Q: What does HSE06 give for LiRbCs$_4$O$_2$Se in P4/mmm?
A: The average volume per atom is 35.2 Å3/atom.